r2SCAN+rVV10 predicts that trigonal Br6CaCsSc (No. 149) has a mean Cs Bader volume of 39.8 Å³, a mean Ca Bader volume of 13.6 Å³, a mean Sc Bader volume of 10.4 Å³ and a mean Br Bader volume of 41.6 Å³.

r²SCAN gives Ba3Ag2Au (Cmmm) an electronic density of states N(E_F) with SO coupling of 0.87 per eV per atom.